Simulation summary

cubic Li₂AgAl [No. 225], fixed Li₂AgSn cell by LDA → mean distance to the nearest neighbour 2.731 Å, mean distance from the Al site to its 8 nearest neighbours 2.731 Å